Relaxed structures from a DFT study of these cases:
- an O vacancy with 2 N in place of 2 O beside it near the interface of amorphous SiO2 on amorphous InGaZnO4
- an O vacancy near the interface of amorphous SiO2 on amorphous InGaZnO4

They can include metastable forms and reference structures, such as a clean host or a free molecule. Learned potentials proposed many of the starting structures, and made any amorphous part.

A periodic cell (Ga20In20N2O147Si35Zn20, charge -1, net moment 1 μB), relaxed in r2SCAN:
244
Lattice="11 0 0 0 11 0 0 0 26.3236" pbc="T T T"
Si 2.953 10.529 0
Si 9.205 9.959 0.124
O 7.502 9.842 0.216
O 9.643 0.443 0.384
O 6.743 1.77 0.352
Zn 0.408 5.774 0.498
O 1.502 7.453 0.517
O 4.559 10.219 0.464
Zn 8.818 2.076 0.59
O 4.681 3.511 0.699
In 5.151 5.608 0.716
Ga 6.218 0.088 0.803
O 9.504 5.944 0.992
O 6.565 7.208 1.05
O 9.882 8.942 1.212
O 1.831 10.282 1.182
O 1.035 4.523 1.926
In 8.507 7.41 1.945
Ga 0.839 8.679 1.942
In 2.163 1.307 2.051
O 9.015 3.252 2.113
O 6.081 10.813 2.597
O 4.415 5.513 2.689
Zn 4.566 9.425 2.655
Ga 10.682 3.565 2.764
Zn 2.737 4.469 2.854
O 2.704 8.467 2.907
O 0.422 1.88 3.041
O 10.88 7.335 3.038
O 5.994 2.864 3.22
O 3.469 0.047 3.341
Zn 7.86 2.559 3.445
O 3.053 2.676 3.514
O 0.468 9.879 3.543
O 8.132 8.536 3.648
Ga 5.663 4.584 3.756
Zn 3.714 7.069 3.818
O 7.125 5.699 3.921
Zn 7.505 10.314 3.867
In 5.138 1.182 4.089
Ga 2.226 9.889 4.138
O 8.569 0.922 4.159
Zn 0.632 6.01 4.185
O 5.165 8.289 4.288
O 10.435 4.443 4.455
In 10.637 0.645 4.589
O 2.496 5.706 4.57
In 10.029 8.417 4.663
Zn 6.908 7.462 4.913
Ga 2.586 2.165 5.236
O 1.681 0.565 5.42
O 4.875 4.587 5.445
In 8.498 4.965 5.376
O 6.327 10.9 5.367
O 7.396 3.196 5.576
O 2.694 9.095 5.722
O 8.786 6.99 5.81
O 9.856 10.084 5.837
O 4.252 1.776 5.933
O 0.329 7.175 5.978
Zn 5.112 9.352 5.984
Ga 3.223 4.979 6.21
In 8.023 1.218 6.316
O 10.186 1.909 6.261
Zn 10.959 3.681 6.323
O 1.956 3.538 6.358
Ga 1.919 7.732 6.659
Ga 5.787 3.596 6.756
O 6.345 7.99 6.933
O 9.603 4.833 7.268
O 3.012 6.431 7.29
In 2.144 10.606 7.305
Ga 10.027 6.744 7.372
O 6.241 1.919 7.561
O 4.325 10.166 7.585
Ga 4.667 0.986 7.732
O 6.748 4.977 7.669
Zn 10.002 10.017 7.749
O 4.134 4 7.91
O 7.963 10.763 7.949
Ga 7.546 8.923 7.965
O 9.277 8.249 8.241
O 1.685 8.722 8.249
O 2.897 1.326 8.321
Zn 10.534 1.781 8.299
O 0.417 0.08 8.438
O 8.666 2.259 8.428
Zn 5.785 6.621 8.375
Ga 2.538 3.126 8.461
Ga 8.051 4.009 8.621
O 0.402 6.298 8.693
O 0.699 3.343 8.79
Ga 7.135 1.243 9.272
In 2.344 6.968 9.399
O 4.415 7.594 9.43
O 5.247 0.649 9.644
Ga 10.828 4.801 9.568
O 6.887 8.872 9.701
In 4.844 9.574 9.769
O 6.776 3.176 9.877
Zn 5.029 4.058 9.875
O 8.996 4.973 9.897
Zn 1.014 9.671 9.995
O 3.295 3.089 10.275
O 6.23 5.923 10.457
O 3.408 5.622 10.622
O 2.932 10.129 10.729
O 10.369 10.3 10.782
O 7.806 0.604 10.905
In 3.213 1.145 10.907
In 8.451 9.499 10.929
O 1.437 8.027 11.099
Ga 7.934 5.813 11.214
O 0.544 5.012 11.275
Ga 4.769 6.687 11.332
O 9.787 2.526 11.365
Zn 2.361 4.255 11.511
Ga 10.589 0.898 11.72
In 7.744 2.618 11.745
O 8.958 7.283 11.66
O 1.304 1.592 11.875
O 4.79 8.459 12.024
O 5.719 2.498 12.324
In 0.197 6.901 12.343
Zn 10.563 3.847 12.545
O 7.657 4.604 12.578
In 2.725 8.941 12.716
O 7.608 9.418 12.85
O 3.612 1.098 13.018
O 4.58 5.673 13.085
O 9.956 0.059 13.318
O 2.437 4.151 13.448
O 2.211 6.859 13.399
Si 5.116 1.512 13.504
Ga 5.785 9.169 13.509
O 5.94 0.107 13.594
Zn 7.927 0.212 13.55
O 10.261 5.496 13.624
Zn 8.538 7.846 13.579
O 10.432 8.396 13.645
O 1.388 10.183 13.745
In 1.887 1.986 13.931
In 5.991 4.177 13.875
Si 3.118 5.593 13.889
O 8.216 2.078 13.963
O 10.858 2.681 14.084
Si 10.842 9.901 14.086
O 6.618 7.709 14.399
O 4.097 9.218 14.478
O 5.12 2.492 14.764
Si 9.468 2.525 14.916
Si 9.762 5.427 15.158
O 8.649 6.623 15.376
O 9.085 4.002 15.487
O 6.367 5.245 15.532
O 3.404 5.622 15.484
Si 6.99 6.687 15.612
O 10.33 10.024 15.637
O 2.088 1.97 15.923
Si 4.064 9.673 16.05
O 0.018 5.665 16.128
O 9.722 1.535 16.167
O 5.382 10.58 16.276
O 2.746 10.483 16.48
O 7.887 10.757 16.497
Si 9.491 -0.001 16.613
Si 3.562 5.097 17.009
O 6.651 7.348 17.046
O 4.221 8.415 17.036
Si 2.469 0.974 17.101
O 4.364 3.719 17.052
Si 6.503 0.179 17.254
O 6.305 1.779 17.407
O 2.062 4.945 17.632
Si 0.546 5.505 17.634
Si 4.945 2.516 17.933
Si 5.245 7.47 17.85
O 3.783 1.392 17.974
O 4.428 6.089 17.964
O 9.949 10.733 18.131
O 1.29 0.892 18.206
O 0.509 7 18.269
O 10.553 4.549 18.494
O 6.45 10.531 18.743
Si 10.928 0.68 19.012
O 10.101 2.051 19.227
O 5.689 8.072 19.292
O 5.314 3.093 19.41
O 2.525 8.162 19.558
Si 10.313 3.552 19.748
Si 1.103 7.396 19.705
Si 5.819 9.588 19.889
O 4.289 9.993 20.273
O 0.229 0.018 20.447
O 3.069 3.99 20.409
O 1.338 6.043 20.538
O 0.108 8.387 20.51
O 0.604 3.545 20.707
Si 4.651 3.853 20.66
O 9.034 3.991 20.662
Si 3.273 8.866 20.821
O 5.201 5.367 20.859
Si 1.748 4.592 21.098
Si 0.545 9.719 21.34
O 6.646 9.669 21.266
O 4.025 7.707 21.669
O 2.126 9.6 21.698
O 4.905 3.007 22.012
Si 4.97 6.449 22.045
Si 8.754 3.887 22.255
O 6.45 6.992 22.366
O 7.472 2.965 22.575
O 5.983 0.762 22.727
O 1.918 4.749 22.681
O 10.754 9.827 22.727
O 8.883 7.992 22.784
Si 6.657 10.294 22.784
O 8.475 5.363 22.898
Si 6.022 2.348 22.97
O 10.094 3.357 22.994
Si 7.83 6.832 23.149
O 8.236 10.53 23.118
O 4.318 5.69 23.325
Si 9.366 9.418 23.414
Si 2.83 5.271 23.924
O 5.958 9.382 23.905
O 2.221 6.715 24.445
O 5.618 2.641 24.508
Si 10.513 3.49 24.561
O 7.556 6.876 24.754
O 0.723 2.453 24.912
O 9.586 9.306 25.003
N 2.897 4.095 25.096
O 10.777 5.022 25.055
O 2.681 9.298 25.269
Si 2.277 2.631 25.359
O 9.129 3.152 25.356
In 6.145 8.312 25.63
In 8.595 5.229 25.662
Si 2.635 7.696 25.66
Si 5.879 3.051 26.06
O 6.734 4.458 26.074
O 4.185 7.277 26.088
N 2.805 1.261 26.186

A periodic cell (Ga20In20N2O147Si35Zn20, charge +2), relaxed in r2SCAN:
244
Lattice="11 0 0 0 11 0 0 0 26.3236" pbc="T T T"
O 6.465 4.37 0.033
Si 9.246 9.944 0.122
O 7.555 9.804 0.157
O 4.346 2.722 0.294
O 9.704 0.423 0.4
O 6.885 1.782 0.405
In 4.825 5.776 0.446
O 1.363 7.818 0.405
O 2.313 0.328 0.612
Ga 6.295 0.081 0.69
Zn 8.949 2.058 0.709
Zn 0.275 6.056 0.692
O 6.32 7.293 0.958
O 9.32 6.047 1.068
O 9.784 8.943 1.307
In 8.187 7.524 1.856
Ga 0.663 8.686 1.963
O 8.823 3.278 2.201
O 0.81 4.794 2.182
In 1.855 1.131 2.352
O 5.941 10.687 2.429
O 4.261 5.393 2.466
Zn 4.511 9.358 2.711
O 2.64 8.485 2.793
Ga 10.456 3.699 2.852
Zn 2.57 4.423 2.904
O 0.702 10.298 3.02
O 5.854 2.835 3.08
O 0.209 2.042 3.174
O 10.925 7.47 3.179
O 3.431 10.968 3.377
Zn 7.712 2.481 3.5
O 2.915 2.626 3.509
Ga 5.521 4.564 3.628
Zn 3.575 7.011 3.702
O 7.96 8.502 3.671
Zn 7.296 10.28 3.849
O 6.967 5.666 3.899
In 4.986 1.203 4.008
Ga 2.149 9.828 4.116
O 8.448 0.805 4.208
Zn 0.529 5.942 4.189
O 5.008 8.195 4.295
O 2.416 5.704 4.539
In 10.531 0.646 4.615
O 10.205 4.49 4.556
In 9.778 8.21 4.751
Zn 6.707 7.381 4.944
Ga 2.498 2.201 5.287
O 4.736 4.587 5.34
O 6.072 10.873 5.265
O 1.626 0.587 5.357
In 8.252 4.928 5.439
O 7.197 3.105 5.505
O 2.51 9.018 5.685
O 10.498 9.842 5.69
O 4.222 1.904 5.898
O 8.547 6.948 5.876
O 0.161 6.971 6.016
Zn 4.957 9.307 5.986
Ga 3.122 4.999 6.198
O 10.027 1.839 6.303
O 1.794 3.58 6.322
In 7.86 1.237 6.362
Zn 10.783 3.627 6.382
Ga 1.718 7.673 6.645
Ga 5.56 3.511 6.669
O 6.184 7.949 6.945
In 1.939 10.546 7.245
O 9.391 4.767 7.287
O 2.908 6.449 7.268
O 8.117 10.495 7.439
Ga 9.936 6.61 7.464
O 6.079 1.852 7.595
O 6.586 4.909 7.561
Zn 9.988 9.859 7.592
O 4.155 10.148 7.556
Ga 4.474 0.958 7.687
O 3.957 3.979 7.836
Ga 7.489 8.831 7.908
O 2.699 1.324 8.116
O 9.207 8.134 8.241
O 1.502 8.67 8.219
O 0.26 0.012 8.441
Zn 10.292 1.667 8.381
O 8.431 2.233 8.443
Ga 2.335 3.091 8.399
Zn 5.677 6.59 8.365
Ga 7.904 4.04 8.605
O 0.491 3.262 8.737
O 0.349 6.154 8.704
Ga 6.763 1.503 9.401
In 2.259 6.949 9.389
O 4.311 7.611 9.417
Ga 10.732 4.705 9.646
O 6.826 9.105 9.617
O 4.985 0.71 9.657
Zn 4.781 4.105 9.812
In 4.727 9.59 9.76
O 6.566 3.332 9.905
O 8.902 4.941 9.892
Zn 0.867 9.666 10.011
O 3.082 3.045 10.186
O 6.27 6.129 10.391
O 3.447 5.554 10.551
O 2.804 10.134 10.704
O 7.622 0.732 10.828
In 8.33 9.695 10.937
O 10.278 10.398 10.853
In 3.085 1.143 10.957
O 1.36 8.007 11.061
Ga 7.911 5.867 11.21
O 0.488 5.006 11.307
Ga 4.757 6.719 11.296
O 9.755 2.558 11.416
Zn 2.306 4.255 11.501
O 8.967 7.296 11.683
In 7.735 2.642 11.839
Ga 10.562 0.943 11.866
O 1.257 1.659 11.962
O 4.761 8.518 11.959
O 5.688 2.53 12.328
In 0.139 6.931 12.373
Zn 10.538 3.895 12.633
O 7.626 4.645 12.564
In 2.692 8.949 12.698
O 7.6 9.508 12.874
O 3.579 1.11 13.021
O 4.564 5.721 13.03
O 2.201 6.883 13.349
O 9.906 0.084 13.427
O 2.445 4.175 13.422
Si 5.084 1.525 13.492
Ga 5.763 9.189 13.473
O 5.923 0.142 13.61
Zn 8.528 7.903 13.56
O 10.416 8.431 13.702
O 1.372 10.21 13.688
O 10.367 5.531 13.758
Zn 7.895 0.192 13.93
In 5.955 4.231 13.859
Si 3.111 5.628 13.859
In 1.894 2.055 14.005
O 8.196 2.12 14.025
O 10.835 2.704 14.116
Si 10.854 9.929 14.136
O 6.617 7.687 14.286
O 4.09 9.214 14.433
O 5.064 2.54 14.728
Si 9.454 2.589 14.974
Si 9.783 5.486 15.273
O 3.411 5.635 15.444
O 8.651 6.68 15.371
O 9.069 4.062 15.523
O 6.376 5.271 15.503
Si 6.99 6.719 15.554
O 10.468 10.097 15.716
O 2.039 2.027 15.996
Si 4.071 9.687 16.008
O 9.753 1.619 16.227
O 5.439 10.531 16.207
O 7.953 10.823 16.275
O 10.927 5.682 16.381
O 2.79 10.561 16.402
Si 9.556 0.069 16.626
O 6.609 7.428 16.94
O 4.455 3.736 16.976
Si 3.599 5.082 16.965
O 4.168 8.441 17.01
Si 6.572 0.182 17.131
Si 2.478 0.992 17.131
O 6.325 1.769 17.297
O 2.123 4.81 17.592
Si 0.628 5.396 17.803
Si 5.226 7.502 17.79
Si 4.999 2.534 17.879
O 4.43 6.109 17.909
O 3.804 1.443 17.969
O 1.315 0.778 18.239
O 9.866 10.822 18.175
O 0.749 6.833 18.534
O 6.66 10.515 18.596
O 10.737 4.414 18.75
Si 10.988 0.549 19.112
O 5.756 8.105 19.199
O 5.431 3.145 19.321
O 10.328 1.945 19.587
O 2.776 8.169 19.613
Si 5.999 9.618 19.76
Si 1.506 7.201 19.896
Si 10.601 3.454 20.047
O 4.504 10.127 20.173
O 0.279 10.641 20.402
O 2.045 5.858 20.619
Si 5.013 3.849 20.698
O 5.19 5.465 20.736
Si 3.536 8.991 20.794
O 0.939 3.491 20.938
O 0.506 8.032 20.861
O 3.453 3.581 20.977
O 9.425 3.916 21.097
O 6.895 9.663 21.096
Si 2.151 4.433 21.365
Si 0.791 9.526 21.441
O 4.434 7.927 21.628
O 2.389 9.676 21.709
O 5.893 3.228 21.899
Si 5.233 6.564 21.922
O 6.814 6.768 22.213
Si 6.917 10.209 22.631
O 6.315 0.72 22.677
Si 9.241 3.744 22.691
O 0.016 9.659 22.842
Si 6.557 2.27 22.99
O 2.183 4.752 22.965
O 9.143 7.767 22.985
O 8.486 10.34 23.038
O 8.14 2.622 23.075
O 4.534 5.991 23.285
Si 8.003 6.675 23.271
O 8.662 5.153 23.364
O 10.639 3.412 23.457
Si 9.598 9.259 23.465
O 6.149 9.24 23.653
Si 3.082 5.66 23.959
O 2.312 7.05 24.336
O 5.866 2.611 24.441
N 3.136 1.487 24.697
O 7.455 6.785 24.815
Si 0.026 3.772 25
O 9.738 9.26 25.073
O 2.62 9.62 25.067
N 3.467 4.714 25.344
O 0.185 5.332 25.268
Si 3.089 3.049 25.503
In 6.08 8.409 25.474
O 1.418 2.99 25.577
Si 2.544 8.074 25.572
Si 3.245 0.006 25.675
O 9.63 3.39 25.808
In 8.411 5.134 25.82
Si 5.888 2.876 26.033
O 4.814 10.632 26.021
O 4.059 7.694 26.122

A periodic cell (Ga20In20N2O147Si35Zn20), relaxed in r2SCAN:
244
Lattice="11 0 0 0 11 0 0 0 26.3236" pbc="T T T"
O 6.464 4.433 0.04
O 4.823 10.384 0.023
Si 9.539 10.143 0.142
In 4.381 5.057 0.341
O 7.877 9.945 0.338
O 10.042 0.617 0.364
O 6.974 1.724 0.383
O 1.396 7.598 0.438
Zn 8.966 2.091 0.605
O 4.561 2.904 0.608
Zn 0.11 6.054 0.739
Ga 6.409 0.032 0.77
O 2.212 10.62 0.876
O 9.163 6.31 1.124
O 6.129 8.071 1.288
O 10.107 9.118 1.29
In 8.187 8.013 1.65
Ga 0.925 8.727 1.927
O 0.868 4.73 2.124
O 8.967 3.277 2.151
In 2.01 0.978 2.354
O 4.307 5.308 2.47
Zn 4.918 9.128 2.515
O 6.163 10.79 2.557
O 2.845 8.393 2.715
Ga 10.6 3.58 2.861
Zn 2.612 4.343 2.939
O 0.133 7.458 3.122
O 0.361 1.944 3.169
O 6.012 2.788 3.175
O 0.874 10.198 3.22
O 3.625 10.892 3.388
Zn 7.865 2.442 3.459
O 3.009 2.554 3.507
Ga 5.598 4.51 3.622
Zn 3.74 6.931 3.636
O 8.122 8.55 3.667
O 7.018 5.613 3.947
Zn 7.481 10.309 3.946
In 5.141 1.123 4.035
Zn 0.633 5.914 4.138
Ga 2.449 9.662 4.057
O 8.627 0.841 4.257
O 5.131 8.155 4.322
O 10.346 4.426 4.549
O 2.515 5.672 4.535
In 10.715 0.584 4.669
In 9.956 8.194 4.655
Zn 6.856 7.369 4.882
Ga 2.632 2.178 5.294
O 4.813 4.53 5.348
In 8.38 4.9 5.39
O 6.254 10.858 5.377
O 1.746 0.605 5.456
O 7.328 3.096 5.582
O 2.654 8.989 5.708
O 8.695 6.927 5.808
O 10.491 9.808 5.754
O 4.346 1.866 5.924
O 0.282 6.949 5.988
Zn 5.084 9.276 5.994
Ga 3.219 4.981 6.195
O 10.161 1.811 6.346
O 1.914 3.555 6.347
In 7.989 1.22 6.39
Zn 10.894 3.604 6.388
Ga 1.829 7.649 6.633
Ga 5.682 3.497 6.677
O 6.304 7.933 6.961
O 9.486 4.76 7.282
O 3.005 6.42 7.282
In 2.054 10.535 7.257
Ga 10.008 6.618 7.399
O 6.188 1.842 7.631
O 6.657 4.91 7.605
Zn 10.071 9.846 7.647
O 4.267 10.133 7.572
O 8.197 10.551 7.627
Ga 4.585 0.947 7.699
O 4.066 3.959 7.866
Ga 7.57 8.842 7.93
O 2.816 1.3 8.201
O 9.275 8.11 8.238
O 1.597 8.656 8.207
Zn 10.408 1.659 8.392
Ga 2.442 3.081 8.404
Zn 5.749 6.596 8.368
O 8.549 2.237 8.476
O 0.373 10.995 8.474
Ga 7.994 4.031 8.598
O 0.413 6.172 8.683
O 0.595 3.267 8.752
Ga 6.892 1.461 9.401
In 2.318 6.945 9.384
O 4.37 7.612 9.436
Ga 10.798 4.721 9.611
O 6.877 9.032 9.645
O 5.088 0.687 9.687
Zn 4.883 4.103 9.812
In 4.795 9.587 9.764
O 6.666 3.303 9.918
O 8.967 4.95 9.9
Zn 0.946 9.675 10.006
O 3.172 3.059 10.214
O 6.284 6.082 10.407
O 3.481 5.568 10.563
O 2.868 10.131 10.73
O 7.699 0.702 10.869
In 3.163 1.145 10.938
In 8.382 9.647 10.936
O 10.328 10.357 10.853
O 1.407 8.012 11.061
Ga 7.942 5.859 11.203
O 0.545 5.015 11.284
Ga 4.785 6.722 11.308
O 9.78 2.55 11.401
Zn 2.362 4.263 11.499
O 8.97 7.319 11.659
Ga 10.585 0.932 11.817
In 7.751 2.669 11.814
O 1.289 1.63 11.932
O 4.78 8.505 12.005
O 5.716 2.528 12.333
In 0.155 6.936 12.335
Zn 10.584 3.878 12.582
O 7.628 4.663 12.573
In 2.708 8.957 12.711
O 7.598 9.491 12.862
O 3.607 1.125 13.024
O 4.574 5.726 13.056
O 9.93 0.09 13.396
O 2.449 4.184 13.429
O 2.202 6.889 13.372
Si 5.109 1.55 13.513
Ga 5.766 9.21 13.508
O 5.933 0.149 13.634
O 10.271 5.531 13.644
Zn 8.523 7.895 13.557
O 10.42 8.422 13.675
O 1.377 10.198 13.73
Zn 7.911 0.221 13.773
In 5.965 4.226 13.879
Si 3.118 5.634 13.874
In 1.909 2.045 13.973
O 8.218 2.126 13.994
O 10.863 2.717 14.107
Si 10.843 9.92 14.123
O 6.613 7.74 14.364
O 4.079 9.258 14.473
O 5.088 2.543 14.761
Si 9.474 2.582 14.945
Si 9.765 5.483 15.181
O 8.645 6.675 15.373
O 9.087 4.057 15.505
O 6.366 5.292 15.524
O 3.413 5.641 15.464
Si 6.985 6.735 15.597
O 10.379 10.062 15.688
O 2.088 2.042 15.959
Si 4.047 9.72 16.05
O 9.74 1.59 16.188
O 0.012 5.71 16.163
O 5.385 10.6 16.27
O 7.897 10.819 16.389
O 2.745 10.556 16.483
Si 9.505 0.052 16.618
O 4.41 3.755 17.05
Si 3.579 5.114 16.995
O 6.628 7.414 17.013
O 4.191 8.458 17.031
Si 2.457 1.034 17.136
Si 6.524 0.204 17.22
O 6.305 1.797 17.392
O 2.082 4.912 17.608
Si 0.577 5.507 17.654
Si 5.229 7.518 17.836
Si 4.963 2.551 17.947
O 4.418 6.132 17.944
O 3.773 1.454 18.009
O 1.249 0.943 18.213
O 9.883 10.818 18.157
O 0.616 6.989 18.304
O 10.582 4.577 18.538
O 6.547 10.534 18.695
Si 10.892 0.736 19.043
O 10.082 2.11 19.324
O 5.701 8.113 19.271
O 5.378 3.138 19.409
O 2.613 8.221 19.544
Si 1.233 7.39 19.727
Si 10.345 3.615 19.821
Si 5.893 9.627 19.861
O 4.375 10.088 20.24
O 0.198 0.007 20.439
O 3.161 3.897 20.527
O 0.206 8.348 20.526
O 1.548 6.047 20.568
O 0.671 3.564 20.728
Si 4.761 3.889 20.689
O 9.148 4.152 20.797
O 5.195 5.451 20.823
Si 3.341 8.976 20.79
Si 1.839 4.568 21.134
O 6.745 9.69 21.226
Si 0.584 9.719 21.319
O 2.176 9.698 21.648
O 4.106 7.838 21.652
O 5.165 3.114 22.044
Si 5.013 6.552 21.997
Si 8.845 3.973 22.385
O 6.5 7.031 22.367
O 7.723 2.839 22.59
O 6.085 0.758 22.711
O 1.954 4.692 22.742
O 10.781 9.76 22.693
Si 6.725 10.274 22.763
Si 6.228 2.334 22.972
O 8.317 5.332 23.133
O 8.915 7.914 23.08
O 10.227 3.628 23.159
O 8.286 10.463 23.198
O 4.313 5.837 23.285
Si 7.745 6.842 23.347
Si 9.453 9.393 23.5
O 5.974 9.333 23.82
Si 2.843 5.422 23.877
O 2.117 6.813 24.343
O 5.897 2.665 24.516
Si 10.526 3.784 24.75
O 7.287 6.889 24.929
O 0.803 2.847 25.123
N 3.043 4.303 25.146
O 2.851 9.288 25.149
O 9.874 9.433 25.052
N 3.01 1.219 25.158
Si 2.428 2.716 25.157
O 10.625 5.305 25.305
O 9.115 3.327 25.467
Si 2.545 7.754 25.592
In 5.729 8.377 25.585
In 8.337 5.261 25.911
Si 3.204 10.744 25.895
Si 5.944 2.865 26.12
O 4.016 7.125 26.073

A periodic cell (Ga20In20N2O147Si35Zn20, charge -1, net moment 1 μB), relaxed in r2SCAN:
244
Lattice="11 0 0 0 11 0 0 0 26.3236" pbc="T T T"
O 7.545 9.998 0.143
Si 9.217 10.014 0.156
O 4.645 10.098 0.34
O 6.63 1.835 0.374
O 1.568 7.339 0.521
O 9.731 0.481 0.646
Zn 8.683 2.113 0.616
Zn 0.409 5.712 0.557
O 4.533 3.619 0.73
Ga 6.17 0.118 0.778
In 5.293 5.761 0.921
O 1.868 10.135 0.881
O 9.488 5.921 1.065
O 6.58 7.421 1.145
O 9.86 8.929 1.162
In 0.777 0.814 1.571
Ga 1.051 8.604 1.933
In 8.546 7.476 1.952
Zn 3.011 3.848 2.097
O 1.111 4.617 2.122
O 9.079 3.151 2.187
O 6.147 10.848 2.558
O 4.33 5.466 2.727
Zn 4.638 9.447 2.713
Ga 10.711 3.579 2.877
O 2.742 8.485 2.874
O 0.01 7.406 3.063
O 6.091 2.89 3.187
O 0.603 10.184 3.175
O 0.509 2.003 3.37
O 3.618 10.959 3.41
Zn 7.907 2.481 3.541
O 3.369 2.807 3.637
O 8.187 8.54 3.704
Ga 5.561 4.53 3.813
Zn 3.714 7.058 3.795
O 7.053 5.654 3.934
Zn 0.843 5.87 3.918
Zn 7.451 10.297 3.909
In 5.058 1.279 4.022
Ga 2.245 10.012 4.095
O 8.61 0.831 4.28
O 5.191 8.27 4.282
O 10.399 4.521 4.497
In 10.675 0.631 4.744
In 10.035 8.209 4.746
O 2.457 6.129 4.925
Zn 6.867 7.418 4.919
Ga 2.583 2.239 5.159
O 6.237 10.953 5.335
O 1.763 0.606 5.427
In 8.427 4.949 5.395
O 4.85 4.668 5.512
O 7.328 3.159 5.628
O 2.597 9.074 5.655
O 10.51 9.856 5.823
O 8.669 6.969 5.866
Zn 5.071 9.378 5.947
O 4.282 1.917 5.985
O 0.238 7.019 6.084
O 1.902 3.572 6.338
Ga 3.197 4.998 6.286
In 7.926 1.222 6.39
O 10.123 1.892 6.362
Zn 10.905 3.674 6.362
Ga 1.936 7.567 6.479
Ga 5.66 3.515 6.762
O 6.248 7.958 6.941
O 9.481 4.782 7.304
In 2.031 10.503 7.254
O 3.06 6.432 7.423
Ga 10.017 6.655 7.468
O 4.27 10.153 7.567
O 8.161 10.547 7.617
Ga 4.538 0.978 7.681
O 6.169 1.846 7.659
O 6.622 4.924 7.694
Zn 10.043 9.844 7.699
O 4.038 3.941 7.933
Ga 7.531 8.835 7.915
O 1.599 8.636 8.174
O 2.779 1.266 8.275
Zn 5.648 6.607 8.332
O 9.229 8.127 8.312
Zn 10.392 1.678 8.373
Ga 2.423 3.056 8.438
O 0.354 0.013 8.474
O 8.525 2.227 8.506
Ga 7.984 4.027 8.618
O 0.586 3.264 8.78
O 0.371 6.178 8.761
Ga 6.875 1.443 9.431
In 2.288 6.976 9.378
O 4.365 7.628 9.485
Ga 10.779 4.703 9.644
O 6.84 9.032 9.631
O 5.076 0.693 9.709
In 4.771 9.606 9.738
O 6.65 3.285 9.95
Zn 4.874 4.126 9.852
O 8.946 4.919 9.944
Zn 0.944 9.655 9.966
O 3.16 3.063 10.257
O 6.239 6.049 10.447
O 3.441 5.591 10.588
O 2.851 10.119 10.736
O 10.312 10.316 10.83
O 7.694 0.68 10.913
In 3.141 1.134 10.921
In 8.376 9.584 10.896
O 1.379 8.015 11.084
Ga 7.902 5.848 11.219
O 0.526 4.99 11.319
Ga 4.751 6.737 11.316
O 9.764 2.534 11.407
Zn 2.355 4.277 11.523
O 8.938 7.309 11.655
Ga 10.557 0.899 11.776
In 7.734 2.695 11.808
O 1.26 1.591 11.928
O 4.739 8.495 12.046
In 0.127 6.915 12.333
O 5.706 2.523 12.361
Zn 10.577 3.842 12.599
O 7.594 4.668 12.607
In 2.673 8.948 12.712
O 7.55 9.455 12.816
O 3.588 1.115 13.021
O 4.536 5.72 13.085
O 9.907 0.068 13.365
O 2.159 6.879 13.396
Si 5.085 1.538 13.527
O 2.415 4.175 13.459
Ga 5.734 9.202 13.521
O 5.908 0.135 13.644
Zn 7.886 0.229 13.58
O 10.208 5.508 13.625
Zn 8.486 7.888 13.554
O 10.383 8.401 13.671
O 1.344 10.178 13.757
In 5.922 4.22 13.891
Si 3.08 5.629 13.896
In 1.879 2.013 13.953
O 8.193 2.101 13.982
O 10.838 2.688 14.133
Si 10.802 9.901 14.116
O 6.604 7.758 14.407
O 4.05 9.239 14.5
O 5.057 2.528 14.78
Si 9.437 2.545 14.949
Si 9.721 5.45 15.164
O 8.617 6.646 15.394
O 9.05 4.024 15.507
O 6.321 5.294 15.539
O 3.376 5.656 15.489
Si 6.963 6.727 15.621
O 10.306 10.033 15.671
O 2.092 2.024 15.936
O 10.997 5.677 16.112
Si 4.023 9.706 16.069
O 9.679 1.549 16.196
O 5.344 10.61 16.286
O 2.709 10.526 16.503
O 7.855 10.764 16.513
Si 9.459 0.01 16.637
Si 3.541 5.132 17.018
Si 2.445 1.022 17.117
O 4.347 3.757 17.069
O 6.619 7.396 17.05
O 4.186 8.46 17.071
Si 6.469 0.204 17.259
O 6.28 1.807 17.394
O 2.038 4.973 17.632
Si 0.519 5.526 17.62
Si 4.929 2.547 17.939
Si 5.22 7.51 17.868
O 3.758 1.43 17.997
O 4.405 6.127 17.972
O 1.238 0.974 18.193
O 0.485 7.03 18.237
O 9.92 10.758 18.156
O 10.524 4.569 18.479
O 6.404 10.572 18.753
Si 10.893 0.729 19.019
O 10.028 2.078 19.252
O 5.682 8.106 19.311
O 5.325 3.109 19.414
O 2.516 8.136 19.57
Si 10.29 3.584 19.745
Si 1.07 7.41 19.682
Si 5.786 9.628 19.904
O 4.249 9.991 20.291
O 0.251 0.059 20.436
O 3.086 4.068 20.352
O 1.252 6.042 20.503
O 0.08 8.422 20.467
O 0.618 3.523 20.651
Si 4.656 3.884 20.652
O 9.055 4.085 20.691
Si 3.256 8.841 20.837
O 5.25 5.381 20.866
Si 1.735 4.603 21.039
Si 0.536 9.741 21.309
O 6.611 9.766 21.28
O 4.016 7.688 21.688
O 2.101 9.575 21.702
O 4.864 3.027 22.01
Si 4.969 6.435 22.07
Si 8.739 3.958 22.275
O 6.431 7.004 22.442
O 7.432 3.058 22.546
O 1.893 4.741 22.615
O 10.729 9.859 22.681
O 5.975 0.844 22.849
Si 6.646 10.373 22.804
O 8.845 8.055 22.926
Si 5.995 2.443 23.002
O 10.057 3.38 23.019
O 8.485 5.418 22.981
O 8.232 10.617 23.101
O 4.309 5.618 23.307
Si 7.8 6.875 23.251
Si 9.361 9.518 23.425
Si 2.833 5.117 23.884
O 5.989 9.405 23.898
O 5.651 2.861 24.529
O 2.222 6.514 24.499
Si 10.457 3.413 24.595
O 0.603 2.301 24.898
N 2.844 3.848 24.931
O 7.513 6.88 24.859
O 9.684 9.564 25
Si 2.241 2.363 25.093
O 2.823 9.073 25.124
O 10.745 4.918 25.165
O 9.03 3.104 25.351
N 2.945 0.966 25.522
Si 2.693 7.535 25.641
In 8.58 5.212 25.71
In 6.069 8.413 25.662
Si 5.773 3.139 26.119
O 4.25 7.158 26.08
Si 3.047 10.41 26.065
O 6.716 4.487 26.316
